Calculated properties

a-SiO2 with a surface OH coverage of 4.1 per nm², reaction O-H* + Hf(NMe2)4 → O-Hf(NMe2)3* + HNMe2 (Hf(NMe2)4 = tetrakis(dimethylamido)hafnium) at a full inhibitor layer of bis(dimethylamino)dimethylsilane (bound by SiMe2(NMe2)2 + H* → SiC4H12N* + C2H7N; 2.1 per nm²), 1.45 nm² cell, gas at 10 Pa; transition-state theory on rev-vdW-DF2//r2SCAN+rVV10 (remark: not checked against measurements; one patch of a glass that a learned potential made; the slab has a lower form; with estimated vibrations); Arrhenius activation energy of the reaction from the adsorbed state (250 °C): 0.61 eV; log10 of the rate constant of the reaction from the adsorbed state in s⁻¹ (250 °C): 5.4; log10 of the reverse rate constant in s⁻¹ (250 °C): 4.9; log10 of the reaction probability per collision (250 °C): -8.7
a-In-Ga-O (cation ratio In:Ga = 1:2), O atom (bonded to 4 Ga; 3.38 Å from the defect) at interstitial H (charge -1; as H on metal; nearest metals Ga at 1.5 Å, Ga at 2.2 Å, Ga at 2.8 Å, Ga at 3.1 Å and Ga at 3.7 Å); LAK on r2SCAN geometries (remark: such values missed their lab check; a learned potential made the glass; usually not the lowest form at this charge; includes a lasting rearrangement of the glass); quadrupole coupling C_Q of ¹⁷O: 2.72 MHz
tetragonal HgCd2 (I4/mmm), r2SCAN structure; DFT-r2SCAN; product ρλ of resistivity and mean free path (constant mean free path, along a): 11.0 ×10⁻¹⁶ Ω m²; product ρλ of resistivity and mean free path (constant mean free path, along c): 10.7 ×10⁻¹⁶ Ω m²; product ρλ of resistivity and mean free path (constant mean free path, from the conductivity's mean over directions): 10.9 ×10⁻¹⁶ Ω m²
CdTe (F-43m), intrinsic stacking fault on (111), under 3% compressive strain along the plane's normal, counting the work against that constant stress, repeated every 51 Å; HSE06 on r2SCAN geometries (remark: not checked against measurements); computed band gap without the fault: 1.503 eV
β-ZrF4(100) with one added ZrF4 unit, added Zr atom (originally bonded to 6 F) carrying 2 C2H5 (the surface has 2 F fewer), 1.54 nm² cell; r2SCAN+rVV10; Bader charge of the Zr atom: 2.40 e; total Bader charge of the ligands: -0.74 e; outward displacement of the Zr atom: 0.04 Å; length of the Zr atom's shortest bond to the surface: 2.11 Å; number of the Zr atom's remaining bonds to the surface: 4
aqueous oxidation of the Ge-Ge bond of Ge(GeH3)(SiH3)(OH)-GeH3 (a cluster model of SiGe) by HO2⁻, 3 further explicit waters, etchant at 1 mol/L, one-step oxidation; PBE0-D3(BJ)/SMD//B3LYP-D4 (remark: this method missed its lab check); Gibbs energy of the reactant complex relative to the separated reactants (25 °C): 8.2 kJ/mol; Gibbs energy of the transition state relative to the separated reactants (2 Ge-O bonds form, Ge-Ge breaks, O-O breaks and H transfer, 25 °C): 71.0 kJ/mol; Gibbs energy of the product complex relative to the separated reactants (25 °C): -334.4 kJ/mol
CaZrO3 with the perovskite structure, (111) film at 0% biaxial strain, space group P21/c, pseudocubic axes a ≤ b ≤ c; DFT-PBEsol (remark: not checked against measurements); lattice constant a: 3.971 Å; lattice constant b: 4.015 Å; lattice constant c: 4.015 Å; volume per formula unit: 64.02 Å³; mean bond angle at the anions that join octahedra: 145.2 degrees; largest deviation of a cell angle from 90°: 0.7 degrees
oxidation in water of the germanium–hydrogen bond of GeH(GeH3)2-H, a cluster representing germanium, by Cl2, 3 further explicit waters, etchant at 1 mol/L; ωB97M-V/C-PCM//B3LYP-D4 (remark: this method missed its lab check); Gibbs energy of the reactant complex relative to the separated reactants (25 °C): 58.4 kJ/mol; Gibbs energy of the product complex relative to the separated reactants (25 °C): -262.1 kJ/mol